Computed values

cubic KVN$_2$ (Fd$\bar{3}$m) / PBEsol / formation energy: -0.8 eV per atom